## scandium-doped monoclinic Hf0.5Zr0.5O2, S.G. P21/c, 6.25% cation-site doping, O-site vacancies 1.56% compensating and 1.56% uncompensated, cell and ions relaxed to zero stress, single Hf15Zr15Sc2O62 SQS cell
r2SCAN+rVV10 results
volumetric mass density: 7.693 g/cm³
effective infrared-active mode frequency: 350 cm⁻¹

## wurtzite-type Al0.83Sc0.17N with lutetium substituted on 16.7% of the cation sites, cell and ions relaxed to zero stress, single Al32Sc8Lu8N48 SQS cell
r2SCAN+rVV10 results
volumetric mass density: 4.819 g/cm³
effective polar phonon frequency normal to the c axis: 594 cm⁻¹
effective polar phonon frequency along the c axis: 492 cm⁻¹

## Hf0.5Zr0.5O2, tetragonal, S.G. P42/nmc, 6.25% of cation sites occupied by Ti, cell and ions relaxed to zero stress, single Hf15Zr15Ti2O64 SQS cell
r2SCAN+rVV10 results
volumetric mass density: 8.063 g/cm³

## cubic Al2Y [Fd-3m], site-exchange disorder, chemical long-range order 0.01 on a scale from 0 for random to 1 for ordered
PBEsol results
remark: the lattice partly rebuilt itself on relaxing; a cell changed shape, which a film might not allow
crystallographic density D_x: 3.71 g/cm³
relative volume difference from the pristine crystal with the same number of sites (uncertain by 0.5 percentage points or more): 7.4 %

## Lu/Nb co-doped tetragonal HfO2 (P42/nmc) with 3.12% Lu and 3.12% Nb on the cation sites, cell and ions relaxed to zero stress, single Hf30LuNbO64 SQS cell
r2SCAN+rVV10 results
volumetric mass density: 10.439 g/cm³
effective infrared-active mode frequency: 153 cm⁻¹

## wurtzite AlN with 8.33% B and 8.33% Lu on the cation sublattice, cell and ions relaxed to zero stress, single Al40B4Lu4N48 SQS cell
r2SCAN+rVV10 results
volumetric mass density: 4.140 g/cm³
effective polar phonon frequency normal to the c axis: 624 cm⁻¹
effective polar phonon frequency along the c axis: 575 cm⁻¹

## wurtzite GaN with 8.33% Mg and 8.33% Si on the cation sublattice, (0001) film, biaxial strain ε = -2%, one quasi-random cation arrangement in a Ga40Mg4Si4N48 cell
r2SCAN+rVV10 results
volumetric mass density: 5.832 g/cm³
effective polar phonon frequency normal to the c axis: 587 cm⁻¹
effective polar phonon frequency along the c axis: 553 cm⁻¹

## solid Co(C13H15)2 (C13H15 has SMILES CC(C)(C)[c-]1ccc2ccccc21), molecular crystal, space group P21/c, 2 formula units per primitive cell
rev-vdW-DF2 results
mass per unit volume: 1.339 g/cm³
length of the unique-axis lattice vector: 10.550 Å